Calculated properties

## oxygen vacancy with incorporated sulfur near the interface between amorphous Al2O3 and the amorphous InGaZnO4 beneath it, at a depth of 0.7 Å in amorphous InGaZnO4 from interface 2
hybrid DFT (HSE06) results
remark: one site in one model; the passivant doesn't stay bonded at the defect; its depth differs with its charge; this method missed its lab check
isotropic S-33 hyperfine coupling constant of the atom with the largest spin density, charge state +5: 32.9 MHz

## Br-covered Mo(100) at a coverage of 15.2 Br atoms/nm², starting from the clean surface, reaction 1/2 Br2(g) → Br(surface), 0.79 nm² slab cell
r2SCAN+rVV10 results
remark: this method missed its lab check; a rebuilt layer, which a real surface needn't reach; r2SCAN+rVV10's magnetism here may be an artefact
mean differential reaction energy over the range from zero to this coverage: -1.96 eV
average reaction energy from 10.1 per nm² to this coverage: -0.60 eV

## PbF2(111) in the β phase, reaction Pb(C2H5)* + F* + Zn(C2H5)2(g) → Pb(C2H5)2* + ZnF(C2H5)(g) at a top Pb atom (originally bonded to 7 F), 1.35 nm² slab cell
r2SCAN+rVV10 results
remark: not checked against measurements; a state may be metastable; includes a rearrangement of the surface; may include a rearrangement of the surface
reaction energy for uptake of the ligand: 1.19 eV

## amorphous Ga-Zn-O with Ga:Zn = 1:2, O atom (neighbours Ga at 1.84 Å (which has 4 O), Zn at 2.03 Å (5 O), Zn at 2.04 Å (5 O), Zn at 2.04 Å (4 O)), defect-free quenched configuration #1, spectral broadening 1 eV, measured ZnO peak used as the energy calibration standard
r2SCAN with half a core hole results
remark: such values missed their lab check; a learned potential made the glass
rising-edge energy at 0.25 Mb in the O K-edge absorption spectrum: 532.46 eV
spectral centroid E_c of the oxygen K-edge absorption in the range 528 to 548 eV: 539.14 eV
O K-edge XANES peak energy (peak 1 of 2): 538.3 eV
energy of the 2nd of 2 peaks in the O K-edge XANES: 541.2 eV

## *AlClI2 → *AlClI + *I on NiAl(100) (Al-terminated)
r2SCAN+rVV10//rev-vdW-DF2 results
remark: the same calculation in rev-vdW-DF2 missed its lab check; no saddle, as the path falls straight to the products; the top lies below the separated reactants or products
energy barrier of the proposed pathway from the adsorbed reactant: -0.06 eV
maximum energy along the proposed reaction path, relative to the gas-phase reactant: -3.26 eV

## NiI2 surface species on NiSi(010) with Ni and Si in the outermost layer (axis lengths b < a < c)
detailed balance with unit sticking on rev-vdW-DF2 results
remark: this method missed its lab check on binding energies
desorption rate constant at 200 °C, log10(k/s⁻¹): -28.8
desorption rate constant at 300 °C, log10(k/s⁻¹): -20.7
desorption rate constant at 400 °C, log10(k/s⁻¹): -15.1

## CH2CF2 adsorbed on the Ir (100) facet
detailed balance with unit sticking on optB88-vdW//rev-vdW-DF2 results
remark: the same calculation in rev-vdW-DF2 missed its lab check on binding energies
desorption rate constant at 200 °C, log10(k/s⁻¹): 0.1
desorption rate constant at 300 °C, log10(k/s⁻¹): 3.0
desorption rate constant at 400 °C, log10(k/s⁻¹): 5.1

## N_O defect near the interface between amorphous SiO2 and the amorphous InGaZnO4 beneath it, 0.3 Å deep in the a-SiO2 layer measured from interface 1, bonded to 1 In, 1 Si and 1 Zn
hybrid DFT (HSE06) results
remark: one site in one model; includes a wider rearrangement of the stack; not converged with the cell's size; an unsure charge correction; its depth differs with its charge; this method missed its lab check
(+5/+1) charge transition level above the VBM of amorphous InGaZnO4: 1.81 eV
(+5/+1) charge transition level below the CBM of amorphous InGaZnO4: 0.82 eV
(+5/+1) charge transition level above the VBM of amorphous SiO2: 2.21 eV
(+5/+1) charge transition level below the CBM of amorphous SiO2: 5.27 eV

## hydroxylated (-111) face of monoclinic-phase HfO2 bearing 2.3 terminal and 2.3 bridging OH groups per square nanometer, surface Hf atom (bonded to 6 O, and to O of the adsorbate; 1.6 Å below the adsorbate-free surface's top heavy atom) beside the adsorbed product of the step O-GaEt2* + H2O → O-GaEt(OH)* + C2H6 (earlier: GaEt3 binds at O-H and loses Et as C2H6), adsorbed at a surface density of 0.76 × 10¹⁴ per cm²
r2SCAN ΔSCF on r2SCAN+rVV10 geometries results
remark: its lab check passed, but had no case like this; the product may have lower forms; less sure for a transition metal in a compound
Hf 4f7/2 CLS relative to the substrate component: 0.15 eV
initial-state part of BE(Hf 4f7/2) − BE(substrate Hf 4f7/2): 0.03 eV
core-hole screening contribution to the Hf 4f7/2 BE shift relative to the substrate signal: 0.12 eV

## ZB gallium(III) arsenide, oxygen–beryllium defect pair (O_As–Be_Ga), charge -1, spin 1/2, about Cs symmetry, nucleus: As with 4 Ga at 2.44 to 2.46 Å, 2.46 Å from the atom with the most spin, mean of 2 alike
hybrid DFT (HSE06) results
remark: this charge is never the stable one; the isotropic part lacks core polarization; in a test radical the isotropic part was over 25% off the all-electron value
Fermi contact hyperfine constant of ⁷⁵As: 89.5 MHz
axial component T of the As-75 hyperfine tensor (A∥ = a_iso + 2T): 14.2 MHz

## reaction consuming 5 TiF4(g) and 32 SiHCl3(g) and releasing 9 SiCl4(g), 20 SiCl3F(g) and 16 H2(g) per Ti5Si3(s) formed
RPBE//rev-vdW-DF2 results
remark: this method missed its lab check, putting depositions too far uphill
reaction energy without zero-point or thermal corrections: 1.85 eV
reaction free energy at 200 °C with each gas at 1 bar: -0.85 eV
reaction free energy at 300 °C with each gas at 1 bar: -1.29 eV
reaction free energy at 400 °C with each gas at 1 bar: -1.77 eV

## ordered Hf0.5Zr0.5O2 (space group Pc), tantalum at the hafnium position (Ta_Hf), polar orthorhombic phase, Hf and Zr in alternate (001) planes, charge -1, spin 1, about C1 symmetry, nucleus: O with 1 Hf at 2.09 Å, 1 Zr at 2.10 Å and 1 Ta at 2.11 Å, 2.11 Å from the atom with the most spin
DD-PBE0 on HSE06 geometries results
Fermi contact hyperfine coupling a_iso of ¹⁷O: 3.73 MHz
¹⁷O anisotropic HFCC A_aniso (A∥ = A_iso + 2A_aniso): 1.00 MHz
nuclear quadrupole coupling constant of ¹⁷O: 1.94 MHz
local spin population from Voronoi analysis: 0.062 electrons

## first intermediate in the aqueous cleavage of the Si-O bond of Si(CH3)2(OH)-OH (a cluster model of a low-k organosilicate) by water, 3 further explicit waters, in pure water, associative path; at this point: adduct
ωB97M-V/SMD//B3LYP-D4 results
WBI of the Si–O bond to the leaving group: 0.50
partial charge on the central Si from IAO population analysis: 1.69 e
leaving-oxygen IAO charge: -0.69 e

## aqueous-phase scission of the hafnium–oxygen bond in Hf(OH)3-OHf(OH)3 (a molecular model for HfO2) by H3PO4, microsolvated by 4 extra waters, 1 mol/L etchant, metal binds the entering ligand first
r2SCAN-D4/SMD//B3LYP-D4 results
remark: this method missed its lab check; in ωB97M-V/SMD it lies below a neighboring minimum, so is no barrier from that side; includes the metal's uptake of water; the metal may hold too few waters; forms with a further bridge, which can be much lower, were left out
relative Gibbs energy of TS2 (hydrogen transfer, 25 °C, separated reactants as zero): -130.7 kJ mol⁻¹

## amorphous Ga-Zn oxide (Ga:Zn = 1:5), Zn atom (bonded to 4 O; 3.77 Å from the defect) at an O vacancy holding one H (charge +1; as H on metal; the missing O was bonded to 5 Zn; nearest metals Zn at 2.1 Å, Zn at 2.1 Å, Zn at 2.4 Å, Zn at 2.4 Å and Zn at 2.8 Å)
HSE06 on r2SCAN geometries results
remark: such values missed their lab check; a learned potential made the glass
C_Q(⁶⁷Zn): -20.2 MHz

## amorphous Ga-Zn-O with Ga:Zn = 2:1, O atom (bonded to 2 Ga and 1 Zn; 3.94 Å from the defect) at an O vacancy (charge +2; the missing O was bonded to 3 Ga; nearest metals Ga at 2.0 Å, Ga at 2.5 Å, Ga at 3.1 Å, Ga at 3.5 Å and Ga at 3.5 Å)
HSE06 on r2SCAN geometries results
remark: such values missed their lab check; a learned potential made the glass
C_Q (e²qQ/h) of ¹⁷O: 5.34 MHz

## cubic yttria (space group Ia-3), iron at the yttrium position (Fe_Y), charge 0, spin 5/2, on the Y site with 6 O at a mean 2.28 Å, about S6 symmetry, nucleus: Fe with 6 O at 2.12 to 2.13 Å, part of the defect and with the most spin
hybrid DFT (HSE06) results
local spin population from Voronoi analysis: 4.328 electrons
N_s↑ − N_s↓ in the atom's PAW sphere: 0.014 electrons
integrated p spin density inside the atomic PAW sphere: 0.013 electrons
d-orbital spin population in the atom's PAW sphere: 4.249 electrons

## wurtzite aluminum nitride (space group P6_3mc), nitrogen–zirconium defect pair (N_i–Zr_Al), charge +1, spin 1/2, about C1 symmetry, nucleus: N with 1 N at 1.34 Å, 1 Al at 1.79 Å and 1 Zr at 2.06 Å, part of the defect and with the most spin
PBEsol on HSE06 geometries results
¹⁴N isotropic hyperfine coupling constant: 13.1 MHz
dipolar hyperfine coupling T of ¹⁴N (A∥ = A_iso + 2T): 26.0 MHz
quadrupolar coupling constant C_Q for nitrogen-14: -3.72 MHz
local spin population from Voronoi analysis: 0.507 electrons

## F⁻ attack on the Si-Si bond of SiH3-SiH3 in aqueous solution (silicon cluster model), 1 further explicit water, etchant at 1 mol/L, associative path
ωB97M-V/SMD//B3LYP-D4 results
remark: this method missed its lab check; with so few waters the separated reactants lie too high, so the etchant seems too reactive
relative Gibbs energy of the pre-reactive complex (25 °C, separated reactants as zero): 20.8 kJ mol⁻¹
ΔG for forming the first intermediate, an adduct, from the separate reactants at 25 °C: 14.2 kJ mol⁻¹
second-intermediate free energy referenced to the free reactants (bond broken, entering group bonded to the centre, 25 °C): 37.8 kJ mol⁻¹
ΔG(INT3) vs. separated reactants (bond broken, new group on the center, 25 °C): 35.7 kJ mol⁻¹
relative Gibbs energy of TS4 (hydrogen transfer, 25 °C, separated reactants taken as zero): 40.5 kJ mol⁻¹
Gibbs energy ΔG of the post-reactive complex relative to the reactants at infinite separation (25 °C): -72.2 kJ mol⁻¹

## bare (0001)-oriented cobalt surface, surface Co atom (bonded to 9 Co, and to C and Al of the adsorbate; 0.1 Å above the adsorbate-free surface's top heavy atom) beside the adsorbed product of the step AlMe* → Al* + Me* (earlier: AlMe3 monomer dissociates at its bond to Me, then the fragment gives Me to the face), adsorbed at a surface density of 1.19 × 10¹⁴ per cm²
r2SCAN ΔSCF on r2SCAN+rVV10 geometries results
remark: its lab check passed, but had no case like this; its calibration, in a metal, may not carry over; the product may have lower forms; about the mean of a spin-split line
Co 2p3/2 core-level binding energy relative to E_F (calibrated against one experimental peak): 778.31 eV

## SiCO glass without hydrogen (carbon content 9 at.%, represented by Si42C10O64), reaction Si-O + H2S → Si-SH + H-O of one molecule with one Si-O bond, at one 1.67 Å bond picked for a low transition state and for a low product, with the attacked Si bonded to 4 O, and the leaving O to 2 Si at an angle of 133° to the bond, with the molecule beside it, before it reacts
r2SCAN+rVV10 results
remark: the glass is a bond-switching model
Bader atomic charge Q of the attacked silicon centre: 3.26 e
net Bader charge on the departing O: -1.62 e
net atomic charge of the molecule's S from Bader analysis: 0.08 e
q_Bader(transferred H): -0.02 e

## Au adatom on Cu(110)
r2SCAN+rVV10 results
energy change upon incorporation by exchange with a surface atom: 0.086 eV

## Al2SiO5/GaN(0001) interface with a nearby oxygen vacancy, 3.0 Å into the amorphous Al2SiO5 from interface 1, the Ga face, (0001), of GaN against Al2SiO5, total charge +1, reaction: H in the O vacancy → the vacancy + H on a nearby anion
DFT (r2SCAN) results
remark: one path at one site in one model; not checked against measurements
activation energy of the forward reaction: 1.99 eV

## Si(111), with one OH on each top Si atom, ordered monolayer of the aminosilane C14H16F17NSi (O-H* + R-SiMe2(NMe2) → O-SiMe2R* + HNMe2, R = 1H,1H,2H,2H-perfluorodecyl), areal density 2.61 nm⁻², 1-molecule supercell
rev-vdW-DF2 results
remark: this kind of calculation missed its lab check; such changes were mostly too negative
coating-induced work function change Δφ from the vacuum level shift under flat-band conditions: 0.85 eV

## (2×2)-O_hcp/Ru(0001) at θ_O = 0.25, C atom (in C6H6, which has no bond to the surface; bonded to H and 2 C; one of 6 alike) of reacted (benzene)(1,3-cyclohexadiene)ruthenium (split into C6H8Ru (on O and Ru) and C6H6 (with no bond to the surface)), adsorbed at a surface density of 0.99 × 10¹⁴ per cm²
RPBE ΔSCF on r2SCAN+rVV10 geometries results
remark: not checked against measurements; other products may be lower; a charge-transfer final state, so the main line may lie higher
core-level C 1s binding-energy shift (relative to C bonded to H, 2 C and Ru in gaseous Ru(C6H6)(chd), a mean over 6 such atoms, after adding the adsorbate-free surface's work function): -1.03 eV

## bare (111)-oriented aluminum surface, ordered monolayer of the phosphonic acid C6H7O3P (R-PO(OH)2 → RPO3* + H2, R = phenyl)
r2SCAN+rVV10 on rev-vdW-DF2 geometries results
remark: this kind of calculation missed its lab check; at one density or more, the molecules pull a cation off the surface, and may etch it
surface coverage that minimizes the energy per molecule (out of 3.63, 4.15 and 4.84): 4.84 molecules/nm²

## InAlP2 (P-4m2) with Ge on 12.5% of the In sites (1.4×10²¹ cm⁻³), ordered alloy, periodic array of neutral dopants, at the undoped r2SCAN lattice, no spin-orbit coupling
TASK on r2SCAN geometries results
remark: not checked against measurements; one dopant per cell can't show mixed charge states
number of free carriers each dopant contributes to the host bands: 0.00

## Zr at the Mo(110)/bcc Ta(110) coincidence interface, most stable site, 1 solute atom per 0.63 nm² of interface area, commensurate at 9:8 surface cells, rotation 19.5°, ε(Ta) = 1.1% and 1.1%
DFT (r2SCAN) results
remark: an idealized interface, with no sites tried inside the Ta; an atom of the conductor has entered the other material
nearest Mo neighbor distance of the Zr solute: 2.76 Å
Bader charge on the Zr solute atom: 1.18 e
local magnetic moment of the Zr solute from Hirshfeld analysis: 0.00 Bohr magnetons
Voronoi atomic volume of segregated Zr: 16.3 Å3

## bare (110)-oriented tantalum surface, ordered monolayer of the thiol C11H22S (R-SH → RS* + ½ H2, R = undec-10-enyl), areal density 5.21 nm⁻², 2-molecule supercell
optB88-vdW on rev-vdW-DF2 geometries results
remark: not checked against measurements
energy change per molecule on reaction of the gas with the uncoated surface (negative if energy is released): -3.70 eV

## hydrogenated amorphous silicon carbide (SiC:H) with 42% H (modelled as Si40C44H60), reaction Si-C + H2S → Si-SH + H-C of one molecule with one Si-C bond, at one 1.9 Å bond picked for a low transition state, with the attacked Si bonded to 4 C, and the leaving C to 4 Si at angles of 84°, 104° and 136° to the bond
rev-vdW-DF2 on r2SCAN+rVV10 geometries results
remark: not checked against measurements; the glass is a bond-switching model
energy of the pre-reaction complex relative to the gas-phase molecule and the bare glass: 0.06 eV

## glassy MgAl2O4, one Kr atom
transition-state theory on r2SCAN on r2SCAN+rVV10 geometries results
remark: not checked against measurements; a learned potential made the glass; uncertain by an order of magnitude or more; a real film may be far more permeable; in some cells a lower path may be missing, or the top is approximate, as no saddle converged
log10 permeability in mol/(m s Pa) at 25 °C (dilute-gas limit, median of 5 cells): -116.8
log10 permeability in mol/(m s Pa) at 200 °C (dilute-gas limit, median of 5 cells): -79.0
log10 permeability in mol/(m s Pa) at 400 °C (dilute-gas limit, median of 5 cells): -59.8

## monoclinic ZrO2 (space group P21/c), As on O's site, on the O site with 3 Zr neighbours at a mean 2.09 Å, net spin 0 μB at charge +3 and 1 μB at charge +2, in a metastable form at charge +3
hybrid DFT (HSE06) results
remark: it has rearranged away from the named sites; one charge is never the lowest (negative U); other motions may carry the capture; the host also self-traps holes; such barriers missed their lab check, and real ones can be far lower
Marcus hole-capture barrier, q = +2: 0.34 eV